DFT results

crystal & space group & system & method & remark & result \\
\hline
SnPt4Se10 & P-3m1 & S substituting for Se (site 5 of 5), 2.5% S & r2SCAN+D3(BJ) & - & unit-cell edge length a 3.741 Å; c-axis length 27.22 Å; doped-site bond distance d_avg, averaged over the 3 nearest neighbours 2.423 Å; ΔV_atom/V_atom -0.123 % \\
triclinic In3BAs2Sb2 & P1 & - & DFT-r2SCAN & - & unit-cell edge length a 4.205 Å; unit-cell edge length b 7.321 Å; c-axis length 7.461 Å \\
hexagonal AuRhO2 & P6_3/mmc & - & DFT-r2SCAN & - & hole effective mass (harmonic mean over directions) 4.188 m0 \\
tetragonal BaMg2As2 & I4/mmm & (100) slab, 4.3 Å film & DFT (LDA) & - & valence band maximum below the vacuum level 3.94 eV \\
tetragonal ScRh2Si & I4/mmm & - & PET-OMAD-S (machine-learned potential) & - & formation energy from the elements -1.00 eV atom⁻¹ \\
rhombohedral ZnO & R3m & (11-20) slab, 6.4 Å film & DFT-PBEsol & - & surface energy γ 1.03 J/m^2 \\
tetragonal MnCo5Ga4 & P4/mmm & (110) slab, 8.0 Å film & BEEF-vdW & - & calculated E_gap 0.00 eV \\
orthorhombic CoSn4 & Ccce & - & DFT-PBEsol & - & mean atomic volume 21.6 Å3/atom \\
trigonal Nb3VN4 & P3m1 & (11-20) slab, 6.2 Å film & DFT-r2SCAN & - & electron affinity (EA) 3.90 eV \\
Y2GaSnGe & P21/m & Cd substituting for Ga, 1 in 6 & DFT-PBEsol & - & substitution energy E_sub 1.01 eV \\
M'-YTaO4 & P2/c & Sc substituting for Ta, 1 in 4 & PBEsol+SOC & - & total magnetic moment per cell 1.998 μ_B; highest spin moment of any atom 0.510 μ_B; maximum on-site orbital magnetic moment (absolute value) 0.006 μ_B \\
CaMnSb2 & P4/nmm & - & mBEEF & not the ground state & net magnetization 0.95 Bohr magnetons per atom \\
Hf2TiSe6 & - & sheet & optB86b-vdW & - & electron affinity (EA) 5.34 eV \\
orthorhombic Ni2Pd2Cu & Cmcm & - & DFT (LDA) & - & net magnetization 0.35 Bohr magnetons per atom \\
MgNbCo2 & - & (110) film, about 11 Å thick, with Ga for the outermost Mg & HSEsol & doubtful & vacuum work function 4.25 eV \\
monoclinic InAlGaSe3 & Cm & - & r2SCAN+rVV10 & - & calculated E_gap 1.47 eV \\
rhombohedral Mn3Ga4 & R-3m & (0001) slab, 13.0 Å film & PET-OMat-S (machine-learned potential) & - & surface energy γ 1.14 J/m^2 \\
monoclinic MgCu2SiS2Se2 & C2 & P_S, 1 in 8 & r2SCAN+D3(BJ) & - & substitution energy E_sub 1.76 eV \\
PtPd4Bi & - & (010) film, about 8 Å thick (on the ordered crystal's own axes), with Zn for the outermost Pd & HSE12 & doubtful & vacuum work function 3.98 eV \\
tetragonal HgCoC4N4S4 & I-4 & B_C, 12.5% B & r2SCAN50 & - & calculated electronic gap between occupied and empty levels 4.789 eV; total magnetic moment per cell 7 μ_B; highest spin moment of any atom 2.725 μ_B \\
AlB2-type ZrB2 & - & Rh_Zr, 1 in 8 & PET-OMat-S (machine-learned potential) & - & substitution energy E_sub 3.88 eV \\
tetragonal Cu2ZnSnS4 & I-4 & As_Cu (site 1 of 2), 1 in 8 & DFT-HSE06 & - & calculated maximum gap around the Fermi energy 0.932 eV; calculated electronic gap between occupied and empty levels 0.932 eV \\
K2NiF4-type Ca2SiO4 & - & H_O (next to 2 Si), 1 in 20 & DFT-PBEsol & - & total magnetic moment per cell 0.973 μ_B; highest spin moment of any atom 0.095 μ_B \\
monoclinic Mg4Pt5Sn6 & Cm & - & HSE03 & - & density of states within about 0.4 eV of the Fermi energy 0.353 states/eV per atom \\